Simulation summary

Within DFT-r2SCAN, CoPSe3 (R-3) (at 2 GPa) is found to have a N(E) within ~0.2 eV of E$_F$ of 0.366 states/eV per atom.
ordered ScIn$_{0.5}$Al$_{0.5}$O$_3$ (R3) (+1% (0001) biaxial strain) was studied in DFT-r2SCAN, where its energy difference ΔE with respect to the unstrained lattice equals 2.812 meV atom⁻¹ and its average in-plane stress (σ$_{xx}$ + σ$_{yy}$)/2 (tensile > 0) equals 4.225 GPa.
Within vdW-DF-C09, CuCo$_5$O$_6$ (P3m1) (under an applied pressure of 8 GPa) is found to have a net magnetic moment μ of 1.08 μB per atom.
Within HSE06@PBE, InB$_5$As$_6$ (Cm) is found to have a calculated band gap E$_g$ of 1.30 eV.
Sr$_2$Ti$_2$Sb$_2$OF$_2$ (I4/mmm) (+1.5% (001) biaxial strain) was studied in PET-OMat-S (machine-learned potential), where its volume per atom equals 20.5 Å³/atom.
HfNbGe$_2$O$_8$ (I$\bar{4}$) was studied in AM05 (remark: doubtful), where its N(E) within ~0.4 eV of E$_F$ equals 0.229 states/eV per atom.
Within HSE06+D3(BJ), Al$_6$P$_2$NAs$_3$ (P31m) (at the lattice parameters of Ga$_6$P$_2$NAs$_3$) is found to have a calculated smallest direct gap of 1.355 eV.
AlNb2Mo3Co7 (R3m) was studied in DFT-PBEsol, where its volume per atom equals 12.5 Å³/atom.
Within DFT-PBEsol, NiAs$_2$ (C2/c) (+3% strain along the [001] axis, no transverse cell relaxation) is found to have an average nearest-neighbor distance of 2.306 angstrom, a shortest As nearest-neighbour distance of 2.306 angstrom and a longest As–neighbour distance in the first coordination sphere of 2.503 angstrom.
Within DFT-PBE, GaN (+1% (0001) biaxial strain) is found to have an energy difference ΔE with respect to the unstrained lattice of 2.918 meV atom⁻¹ and an average in-plane stress (σ$_{xx}$ + σ$_{yy}$)/2 (tensile > 0) of 3.842 GPa.
Within PET-OMat-S (machine-learned potential), RbVCrO6 (Imma, no. 74) (remark: without LO-TO splitting) is found to have a top zone-centre optical mode of 782 cm⁻¹.
Within DFT-PBEsol, LiMn$_4$O$_8$ (R$\bar{3}$m) ([0001] axis strained uniaxially by +1%) is found to have a net magnetic moment μ of 0.85 μB per atom.